bare Cu(111), reaction [C7H8N]* + HfCl4 → Cl* + [C7H8N]HfCl3 at a full inhibitor layer of p-toluidine (bound by toluidine → C7H8N* + ½ H2; 4.0 per nm²), 1.48 nm² cell / r2SCAN+rVV10 / Bader charge of the reacting Cu atom at the transition state 0.19 e / Bader charge of the reacting N atom at the transition state -1.22 e / Bader charge of the reacting Hf atom at the transition state 2.38 e / Bader charge of the reacting Cl atom at the transition state -0.64 e
a-Al<sub>2</sub>O<sub>3</sub> (7.2 OH nm⁻²) holding the O-Ru(C<sub>5</sub>H<sub>5</sub>)* left by the reaction of bis(cyclopentadienyl)ruthenium with O-H*, which releases cyclopentadiene, reaction Ru(C5H5)* + H2 → RuH* + CpH, simulation cell cross-section 1.11 nm² / optB88-vdW//r2SCAN+rVV10 (remark: not checked against measurements; a lower path may exist; one patch of a glass that a learned potential made; the slab has a lower form) / apparent activation energy relative to the separated reactants 1.10 eV
bare molybdenum(110), reaction Ru(EtCp)(dmpd) → C14H19Ru* + H* (by C-H scission; Ru(EtCp)(dmpd) = (2,4-dimethylpentadienyl)(ethylcyclopentadienyl)ruthenium), at a gas pressure of 10 Pa, in a 1.12 nm² simulation cell / transition-state theory on optB88-vdW//r2SCAN+rVV10 (remark: r2SCAN+rVV10 missed its lab check on sticking probabilities; a lower path may exist; assumes that the H is carried off; crowded by its periodic images; the adsorbed molecule has a nearly broken bond) / log10 of the site-normalised net rate (s⁻¹) at 150 °C, parallel reactions not considered 3.5 / log10 of the site-normalised net rate (s⁻¹) at 250 °C, parallel reactions not considered 4.1 / log10 of the site-normalised net rate (s⁻¹) at 350 °C, parallel reactions not considered 4.1 / log10 of the site-normalised net rate (s⁻¹) at 450 °C, parallel reactions not considered 4.1
bare ruthenium(10-10), reaction Ru(EtCp)2 → C14H17Ru* + H* (by C-H scission; Ru(EtCp)2 = bis(ethylcyclopentadienyl)ruthenium), at a gas pressure of 10 Pa, in a 0.92 nm² simulation cell / transition-state theory on r2SCAN+rVV10 (remark: this method missed its lab check on sticking probabilities; crowded by its periodic images; its electronic state is in doubt; r2SCAN+rVV10's magnetism here may be an artefact; the adsorbed molecule has a nearly broken bond) / Arrhenius activation energy of the reaction from the adsorbed state at 250 °C 0.24 eV / lg(A/s⁻¹) for the forward reaction of the adsorbed reactant, T = 250 °C 13.2 / decadic logarithm of the rate coefficient in s⁻¹ for reaction out of the adsorbed state at 250 °C 10.9
disordered RuO2 layer on Ru(0001), with 3.8 OH per nm² (a model of ruthenium's native oxide), reaction O-H* + MoO2Br2 → O-MoO2Br* + HBr, 1.57 nm² cell / RPBE//r2SCAN+rVV10 (remark: not checked against measurements; its electronic state is in doubt; one patch of a glass that a learned potential made; the product isn't quite the equation's) / reaction energy with the products still adsorbed, referenced to the separated reactants 0.74 eV / overall reaction energy, separated reactants to separated products 0.74 eV
methylated amorphous SiO2 (a model of SiOCH), with 2.8 Si-CH3 and 1.4 OH per nm², reaction O-H* + Ru(acac)2(CO)2 → O-Ru(acac)(CO)2* + Hacac (Ru(acac)2(CO)2 = bis(acetylacetonato)dicarbonylruthenium) at a full inhibitor layer of acetic acid (bound by AcOH + OH* → C2H3O2* + H2O; 0.7 per nm²), 1.45 nm² cell / ωB97M-V//r2SCAN+rVV10 (remark: not checked against measurements; from a constrained structure, not a true saddle; one patch of a glass that a learned potential made; the slab may have a lower form; the top may be a constrained point on the way into the layer) / apparent activation energy relative to the separated reactants 0.88 eV / increase in TS energy caused by the inhibitor, relative to the uninhibited surface, each at its best site 0.68 eV
La<sub>2</sub>O<sub>3</sub>(0001) (hexagonal, hydroxylated, 10.0 OH/nm²), reaction Ru(tmm)(CO)3 → RuC7H6O3* (in which the surface's O-H bond parts; Ru(tmm)(CO)3 = tricarbonyl(trimethylenemethane)ruthenium) at a full inhibitor layer of aniline (bound by aniline + OH* → C6H6N* + H2O; 3.3 per nm²), less one molecule per cell,, simulation cell cross-section 1.20 nm² / HSE06-D3(BJ)//r2SCAN+rVV10 (remark: not checked against measurements; the slab has a lower form; the surface has many forms, and lower ones may exist) / apparent activation energy relative to the separated reactants 0.15 eV / activation barrier from the adsorbed state 1.03 eV / increase in TS energy caused by the inhibitor, relative to the uninhibited surface, each at its best site 0.37 eV
amorphous MoO3 with 4.1 OH per nm² (a model of molybdenum's native oxide), reaction [C5H4N]H* + Ru(EtCp)2 → [C5H4N]Ru(EtCp)* + EtCpH (Ru(EtCp)2 = bis(ethylcyclopentadienyl)ruthenium) at a full inhibitor layer of pyridine (bound by pyridine → C5H4N* + H*; 2.0 per nm²), 1.46 nm² cell / optB88-vdW//r2SCAN+rVV10 (remark: not checked against measurements; a structure isn't fully relaxed; one patch of a glass that a learned potential made) / reaction energy with the products still adsorbed, referenced to the separated reactants 0.05 eV
clean β-Mo<sub>2</sub>N-type tetragonal W<sub>2</sub>N(001), reaction Ru(EtCp)2 → C14H17Ru* + H* (by C-H scission, on the surface's metal atoms; Ru(EtCp)2 = bis(ethylcyclopentadienyl)ruthenium), at a gas pressure of 10 Pa, in a 1.46 nm² simulation cell / transition-state theory on rev-vdW-DF2//r2SCAN+rVV10 (remark: this method missed its lab check on sticking probabilities; crowded by its periodic images; its electronic state is in doubt; the slab has a lower form) / log10 k<sub>r</sub> (reverse reaction, k<sub>r</sub> in s⁻¹) at 250 °C 7.0 / log10 γ (γ = reaction probability per collision) at 250 °C 0.0
model native oxide of W: a-WO<sub>3</sub>, 4.1 OH nm⁻², reaction O-H* + Si(nPr)(OMe)3 → O-Si(nPr)(OMe)2* + MeOH (Si(nPr)(OMe)3 = trimethoxy(propyl)silane), at a gas pressure of 10 Pa, in a 1.46 nm² simulation cell / transition-state theory on rev-vdW-DF2//r2SCAN+rVV10 (remark: this method missed its lab check on sticking probabilities; a higher saddle may lie on the way; an approximate top, which may be no true saddle; one patch of a glass that a learned potential made; with estimated vibrations) / Arrhenius activation energy of the reaction from the adsorbed state at 250 °C 0.76 eV / decadic logarithm of the rate coefficient in s⁻¹ for reaction out of the adsorbed state at 250 °C 3.9 / log10 k<sub>r</sub> (reverse reaction, k<sub>r</sub> in s⁻¹) at 250 °C 0.4 / log10 γ (γ = reaction probability per collision) at 250 °C -6.1
AlN(0001), with NH2 on three in four of the top Al atoms and NH3 on the rest, carrying the product of N-H* + Ru(acac)2(CO)2 → N-Ru(acac)(CO)2* + Hacac, H2 adsorbed, 1.00 nm² cell / transition-state theory on r2SCAN+rVV10 (remark: not checked against measurements; the polar slab has an unscreened field; the precursor's own reaction is doubtful) / base-10 logarithm of the rate constant for desorption of the intact molecule in s⁻¹ at 450 °C 13.1
wurtzite CoO(0001) with 5.7 bridging OH per nm² (a model of native cobalt oxide), reaction C3H9OSi* + H2O → C3H10OSi + OH* at a full inhibitor layer of (dimethylamino)trimethylsilane (bound by SiMe3(NMe2) + H* → SiC3H9* + C2H7N; 2.8 per nm²), at a gas pressure of 10 Pa, in a 1.40 nm² simulation cell / transition-state theory on optB88-vdW//r2SCAN+rVV10 (remark: r2SCAN+rVV10 missed its lab check on layers' densities and losses; a higher saddle may lie on the way; the saddle may be that of another motion; the top comes before the co-reactant splits; this method nearly closes the oxide's gap) / log10 k<sub>r</sub> (reverse reaction, k<sub>r</sub> in s⁻¹) at 250 °C 7.5 / log10 γ (γ = reaction probability per collision) at 250 °C -7.8
bare amorphous HfO<sub>2</sub> substrate, reaction [C6H6N]* + Ru(tmm)(CO)3 → [C6H6N]Ru(tmm)(CO)2* + CO (Ru(tmm)(CO)3 = tricarbonyl(trimethylenemethane)ruthenium) at a full inhibitor layer of aniline (bound by aniline → C6H6N* + H*; 1.7 per nm²), less one molecule per cell,, simulation cell cross-section 1.19 nm² / r2SCAN+rVV10 (remark: an unconfirmed saddle; one patch of a glass that a learned potential made; the reference layer relaxed to a lower form) / r‡(Ru–N) for the reacting atoms 2.92 Å / r‡(Ru–C) for the reacting atoms 2.64 Å
NH<sub>2</sub>/NH-terminated amorphous Si<sub>3</sub>N<sub>4</sub> (4.3 NH<sub>2</sub>/nm², 4.3 NH/nm²), bis(1-dimethylamino-2-propoxo)nickel adsorbed, at a gas pressure of 10 Pa, in a 2.33 nm² simulation cell / transition-state theory on optB88-vdW//r2SCAN+rVV10 (remark: not checked against measurements; a lower, reacted state exists; one patch of a glass that a learned potential made; the slab has a lower form) / log₁₀ of the equilibrium fractional surface coverage of the undissociated molecule at 250 °C, reactions excluded -2.3
clean (100) surface of TiN, reaction [C2F3O2]* + Mo(CO)6 → [C2F3O2]Mo(CO)5* + CO at a full inhibitor layer of CF3COOH (bound by CF3COOH → C2O2F3* + ½ H2; 5.6 per nm²), less one molecule per cell,, simulation cell cross-section 1.78 nm² / r2SCAN+rVV10 (remark: not checked against measurements; from a constrained structure, not a true saddle) / apparent activation energy relative to the separated reactants 4.01 eV / activation barrier from the adsorbed state 4.77 eV
bare iridium(111), reaction Hf(NMe2)4 → C8H23HfN4* + H* (by C-H scission; Hf(NMe2)4 = tetrakis(dimethylamido)hafnium) at a full inhibitor layer of (dimethylamino)trimethylsilane (bound by SiMe3(NMe2) → SiC5H14N* + ½ H2; 1.9 per nm²), less one molecule per cell,, at a gas pressure of 10 Pa, in a 1.59 nm² simulation cell / transition-state theory on r2SCAN+rVV10 (remark: not checked against measurements; with estimated vibrations) / Arrhenius activation energy of the reaction from the adsorbed state at 250 °C 0.79 eV / lg(A/s⁻¹) for the forward reaction of the adsorbed reactant, T = 250 °C 13.1 / decadic logarithm of the rate coefficient in s⁻¹ for reaction out of the adsorbed state at 250 °C 5.5 / log10 k<sub>r</sub> (reverse reaction, k<sub>r</sub> in s⁻¹) at 250 °C 7.0 / log10 γ (γ = reaction probability per collision) at 250 °C 0.0
hydroxylated monoclinic ZrO2(-111), with 4.5 bridging OH per nm², carrying the product of Ru(dmbd)(CO)3 → Ru(dmbd)(CO)2* + CO, H2 adsorbed, simulation cell cross-section 1.33 nm² / r2SCAN+rVV10 / μ<sub>cell</sub>(after adsorption) − μ<sub>cell</sub>(before adsorption), positive for the positive end outward 0.03 e Å / zero-point energy correction to the adsorption energy 0.10 eV / entropy change on adsorption (harmonic approximation, 250 °C, 1 bar) -95 J/(mol K)
bare cobalt(0001), reaction MoO2Cl2 → MoO2Cl2* (between the inhibitors) at a full inhibitor layer of butanal (bound by butanal → C4H7O* + ½ H2; 6.1 per nm²), less one molecule per cell,, simulation cell cross-section 1.47 nm² / rev-vdW-DF2//r2SCAN+rVV10 (remark: not checked against measurements; the inhibitors move aside, over an unknown barrier; the reference layer relaxed to a lower form; the top may be a constrained point on the way into the layer) / apparent activation energy relative to the separated reactants 0.30 eV / activation barrier from the adsorbed state 0.68 eV
clean C54-TiSi<sub>2</sub>(001) surface, H2 adsorbed on a full inhibitor layer of acetylacetone (enol) (bound by Hacac → C5H7O2* + H*; 2.6 per nm²), simulation cell cross-section 1.57 nm² / r2SCAN+rVV10 (remark: the slab has a lower form) / μ<sub>cell</sub>(after adsorption) − μ<sub>cell</sub>(before adsorption), positive for the positive end outward -0.01 e Å / adsorbate-induced work function shift 0.01 eV / zero-point energy correction to the adsorption energy 0.03 eV / entropy change on adsorption (harmonic approximation, 250 °C, 1 bar) -55 J/(mol K)
bare tungsten(110), (cyclopentadienyl)tris(dimethylamido)hafnium adsorbed on a full inhibitor layer of aniline (bound by aniline → C6H6N* + ½ H2; 2.7 per nm²), less one molecule per cell,, simulation cell cross-section 1.48 nm² / rev-vdW-DF2//r2SCAN+rVV10 (remark: not checked against measurements; its electronic state is in doubt) / molecular ΔE<sub>ads</sub> (negative for binding) -1.01 eV
amorphous Ta2O5 with 4.7 OH per nm², carrying the product of Ru(PhEt)(Et-chd) → RuC8H12* + C8H10* (and then C8H10 leaves to the gas), reaction Ru(Et-chd)* + H2 → RuH(Et-chd·H)*, simulation cell cross-section 1.27 nm² / r2SCAN+rVV10 (remark: not checked against measurements; a barrierless path may exist; a lower path may exist; one patch of a glass that a learned potential made; the precursor's own reaction is doubtful; the slab has a lower form) / apparent activation energy relative to the separated reactants 0.55 eV / largest barrier from a minimum on the path itself 0.97 eV
(2×1)-reconstructed Si<sub>0.5</sub>Ge<sub>0.5</sub>(100) with each dimer atom capped by one Cl, reaction GeCl4 → GeCl3* + Cl* (opening one of the surface's Si-Ge bonds), simulation cell cross-section 1.22 nm² / r2SCAN+rVV10 (remark: this method missed its lab check on barriers; a lower path may exist; one random arrangement of the alloy) / activation barrier from the adsorbed state 2.88 eV / apparent activation energy relative to the separated reactants 2.58 eV
bare cubic TaN(100), distorted, HfCl4 adsorbed on a full inhibitor layer of acetic acid (bound by AcOH → C2H3O2* + ½ H2; 5.2 per nm²), less one molecule per cell,, 1.54 nm² cell / optB88-vdW//r2SCAN+rVV10 (remark: not checked against measurements; its electronic state is in doubt; the ideal slab's distortion is peculiar to this cell) / molecular ΔE<sub>ads</sub> (negative for binding) -2.89 eV